DFT results

crystal & case & functional & remark & log10 k$_f$(200 °C) in s⁻¹ & log10 k$_f$(300 °C) in s⁻¹ & log10 k$_f$(400 °C) in s⁻¹ & log10 γ (reaction probability per gas-phase collision with the surface, no blocking by the layer, 300 °C) \\
\hline
IrF$_6$* → IrF$_5$* + F* on Ir(111) precovered with 5.8 NH/nm² & periodic surface cell of 1.03 square nanometres & harmonic transition-state theory on rev-vdW-DF2 & this method missed its lab check on clean surfaces' barriers; the layer rearranges into a higher form than its reference, and a lower one may exist; may be too fast, as any rise to the separated fragments isn't counted & 7.0 & 7.9 & 8.6 & 0.0 \\